Calculated properties

formula & symmetry & functional & result \\
\hline
hexagonal RbSr(CO$_{3}$)F & P$\bar{6}$m2, #187 & r²SCAN+U ΔSCF, scaled to measurement & estimated lowest 4f→5d absorption energy of Ce³⁺ 3.87 eV \\
hexagonal NbHTe$_{2}$ & P6$_{3}$/mmc, #194 & r²SCAN+rVV10 & weighted surface energy of the Wulff shape 0.40 J m⁻²; relative area of the most exposed facet family in the Wulff construction 72 %; ECS flatness 6.35; elongation of the crystal's equilibrium form 1; particle sphericity from the Wulff construction 0.57; ΔE$_{f}$ (5 nm particle) -0.440 eV/atom \\